Simulation summary

compound	case	method	remark	result
a-InGaZnO4 obtained at a quenching rate of 3 K ps⁻¹	Zn atom (bonded to 4 O at 1.90 to 2.17 Å), defect-free, melt-quenched sample 5	LAK on r2SCAN geometries	such values missed their lab check; a learned potential made the glass	quadrupole coupling C_Q of ⁶⁷Zn 27.7 MHz
low-cristobalite SiO2 (101) facet terminated by single silanols at 4.9/nm²	Hf atom (in C6H19GaHfN3O2; bonded to O and 3 N) of the adsorbed product of the step Ga-O-H* + Hf(NMe2)4 → Ga-O-Hf(NMe2)3* + HNMe2 (earlier: GaMe3 binds at O-H and loses Me as CH4, then H2O replaces the grafted group's Me with OH, releasing CH4 (twice)), areal coverage of 0.61 per square nanometer	r2SCAN ΔSCF on r2SCAN+rVV10 geometries	its lab check passed, but had no case like this; its calibration, in a metal, may not carry over; the product may have lower forms; less sure for a transition metal in a compound	core-level Hf 4f7/2 binding energy (from the vacuum level of the adsorbate-free surface, calibrated to one measured line) 20.82 eV